Simulation summary

LDA predicts that the neutral V$_{\mathrm{Pt}}$ defect in Ca$_{2}$Pt$_{3}$Zn in R$\bar{3}$m, No. 166 (simulation box of 24 atoms) has a DOS near E$_{F}$ (about ±0.4 eV) of 0.376 states/eV per atom.